First-principles data

According to SOGGA11-X, alpha-quartz silica (space group P3221) ([0001] axis strained by +1.5%, remaining dimensions unchanged) has a calculated E_g of 9.56 eV. In experiments on unstrained SiO2 (quartz, P3121), the band gap is 9.0 eV (approximate).
At the HSE06 level, Hf2TiSiO8 (space group Cmm2) shows a calculated E_g of 3.76 eV.
At the rVV10 level, Sb4Se4BrCl3 (space group Cm) shows a calculated E_g of 0.75 eV.
According to HSE06, beta-manganese monoboride (biaxially strained by +2% in the (100) plane) (remark: doubtful: it relaxed to a cell whose proportions differ from the given one's by over 8%) has a calculated E_g of 0.00 eV. Experiment gives unstrained MnB (Pnma) a band gap of 0 eV (a metal, no gap).
At the r2SCAN+D3(BJ)-ATM level, In2Ga2AsSb3 (space group Pmm2) shows a calculated E_g of 0.00 eV.
According to HSE06, Co2Sn2Si (space group P-3m1) has a calculated E_g of 0.00 eV.
At the PBEsol level, Ge13C (space group I-4m2) shows a calculated E_g of 0.00 eV.
At the HSE06 level, Mn2Fe4Al3In3 (space group I4/mmm) (remark: doubtful: it relaxed to a cell whose proportions differ from the given one's by over 8%) shows a calculated E_g of 0.00 eV.
According to GW (G₀W₀@PBE), In3P2As (space group P3m1) has a calculated E_g of 0.67 eV.
At the DD-r2SCANH+SOC level, Sb2Te2O7 (space group C2/m) shows a calculated E_g of 4.45 eV.
According to HSE06, CdZn2Te3 (space group P3m1) (pressure: 1.5 GPa) has a calculated E_g of 1.84 eV.
According to r2SCAN0, RbKNaAs (space group P63mc) has a calculated E_g of 1.51 eV.
According to EV93, Na3HF2 (space group Immm) has a calculated E_g of 5.48 eV.
At the PBEsol level, 2H-barium nickelate (space group P63/mmc) (biaxially strained by +1% in the (0001) plane) shows a calculated E_g of 1.09 eV.
At the HSE06 level, RuTaO4 (space group I41md) (remark: doubtful) shows a calculated E_g of 1.55 eV.
According to PBEsol, CrWMo2Pt8 (space group I4/mmm) has a calculated E_g of 0.00 eV.
According to HSE06, magnesium hafnate (space group Cmcm) has a calculated E_g of 5.10 eV.
According to PBEsol, W3VN4 (space group P3m1) has a calculated E_g of 0.00 eV.
At the HISS level, sodium fluoride (space group I4/mmm) shows a calculated E_g of 8.44 eV. In the lab, NaF (Fm-3m) shows a band gap of 11.5 eV (approximate).
At the HSE06 level, RhCuAs (space group F-43m) shows a calculated E_g of 0.00 eV.
At the PBEsol level, D022 TaNi3 (biaxially strained by -2.4% in the (100) plane) shows a calculated E_g of 0.00 eV.
According to r2SCAN+rVV10, Ga3AlAs3N (space group Pmm2) has a calculated E_g of 0.00 eV.
According to LDA, CuPdAg4 (space group C2/m) has a calculated E_g of 0.00 eV.
At the HSE06 level, Ba4SbBr5 (space group Immm) shows a calculated E_g of 2.00 eV.